Computed values

[HSE06] Ag5Cu2 in C2/m, #12: computed energy gap = 0.00 eV
[HSE12s] (110) Y5GaAl4 surface in P4/mmm, #123, slab thickness = 10.1 Å: computed energy gap = 0.00 eV
[r2SCAN] TaSnPtS6 in Cm, #8: computed energy gap = 0.00 eV
[HSEsol] (010) CaMg5Cu2 surface in Immm, #71, slab thickness = 8.2 Å: computed energy gap = 0.00 eV
[HSE06] (010) InTeS surface in Cmcm, #63, slab thickness = 13.8 Å: computed energy gap = 0.00 eV
[r2SCAN] YCuIn in P-62m: computed energy gap = 0.00 eV
[HSE06] Nb2V2C3 in C2/m, #12: computed energy gap = 0.00 eV
[optB88-vdW] Ca2Pd6Sb3 in P-62m, #189: computed energy gap = 0.00 eV